Computed values

[OFR2] Ca2Cd2AsS2Cl (Imm2) (remark: doubtful): harmonic average of the effective mass of holes over crystal directions = 1.145 m_e